DFT results

[r2SCAN+rVV10] shorted FeCAP made of (001)-oriented Pca21 Hf0.5Zr0.5O2 and Mo(110) electrodes, 8 cation planes thick, ordered alloy, bcc Mo strained to fit the film, abrupt single-domain model, polarization counted from cubic fluorite, polarized from bottom to top, with one added H atom between cation planes 2 and 3 from the bottom, one per 79 Å², neutral cell (remark: not checked against measurements): shortest relaxed H–O distance from the added H = 0.98 Å, shortest relaxed H–Hf distance from the added H = 2.32 Å